First-principles data

Compound & Theory & Remark & First-neighbor distance to Ag at the foot of the step [angstrom] & Bader partial charge at the base of the step [e] & Absolute Hirshfeld spin moment at the foot of the step [μ_B] \\
\hline
one adsorbed hafnium atom at a step with a triangular microfacet (B type) on the (111) surface of silver & r2SCAN+rVV10 & the adatom is metastable, as it's lower once it enters or rearranges the surface & 2.69 & 1.27 & 0.54 \\